Computed values

Compound, Space group, Case, Functional, Result
yttrium titanium boride (YTiB4), Pmma, 2 + 2 superlattice, MS0, density of states within about 0.4 eV of the Fermi level 0.242 states/eV per atom
barium cobalt germanide (Ba2CoGe), Cm, -, HSE06 hybrid DFT, density of states within about 0.4 eV of the Fermi level 0.419 states/eV per atom; spin polarisation near the Fermi level 6.19 %